Simulation summary

Q: What does r²SCAN+rVV10 give for a film of Ti2AlC(0001) on Cu2HgSiS4(010) (remark: this method failed a lab check: work of separation)?
A: The work of separation is 3.03 J/m².

Task: estimate the HSE06 with spin–orbit coupling result for In0.1875Al0.375Ga0.4375As/Al0.625Ga0.375As0.8125P0.1875 on GaAs(001).
Answer: electron barrier from the first layer into the second 0.0453 eV, hole barrier from the first layer into the second 0.277 eV, calculated first layer's gap 1.60 eV and calculated second layer's gap 1.92 eV